Crystal, Symmetry, measured, Method, Result
LaBa, P4/nmm, -, r²SCAN, shortest La–La distance 3.76 Å; shortest Ba–Ba distance 4.10 Å
SnZnAuZr, Pmmm, -, r²SCAN, average imaginary part of the interband relative permittivity (800–2500 nm) 21
Na3BeAlSi2O8, P21212, -, HSE, theoretical lowest direct bandgap 6.22 eV; theoretical E_g^SOC 6.22 eV
In3Ti2Zr3, P63/mcm, -, r²SCAN, stiffness matrix element C11 195 GPa; stiffness matrix element C12 91.7 GPa; stiffness matrix element C13 44.2 GPa; stiffness matrix element C33 195 GPa; stiffness matrix element C44 51.0 GPa
Al2Zn3La3, Cmcm, -, r²SCAN, volume per atom 24.1 Å3/atom
MnCoBi2O6, C2/c, -, r2SCAN+U shifted to the HSE06 gap, n(0) 2.63; high-frequency relative permittivity 6.94; index of refraction n for 589 nm light 2.86; birefringence in the long-wavelength limit 0.063; Δn(589 nm) 0.096; direct absorption edge (α = 1 μm⁻¹) 2.57 eV
Ir4SrSi3, P4/mmm, -, r²SCAN, real permittivity ε′ at 633 nm 4.5; imaginary dielectric function ε_2(633 nm) 12
lanthanum(III) fluoride, P63/mmc, "LaF3 (P-3c1): band gap = 9.7 eV, band gap = 10.0 eV (approximate)", GW (G0W0 from r2SCAN), theoretical lowest direct bandgap 11.61 eV; quasiparticle weight at the valence band maximum 0.79; quasiparticle residue at the bottom of the conduction band 0.85; theoretical E_g^SOC 11.22 eV; theoretical smallest same-k valence-to-conduction gap with SOC 11.50 eV
YCl2, R3m, -, HSE, theoretical energy band gap 0.74 eV
BiTaTi6, Amm2, -, r²SCAN, stiffness matrix element C44 73.3 GPa; stiffness matrix element C55 19.2 GPa; stiffness matrix element C66 60.3 GPa
Y2CuAs, Amm2, -, r²SCAN, magnetic moment per atom 0.23 μB per atom
AlP2O6F, C2/c, -, r²SCAN, hole effective mass at 2° from the a* axis 1.2 m_e; hole effective mass along b 3.9 m_e; effective mass of holes at 2° to the c-axis 31 m_e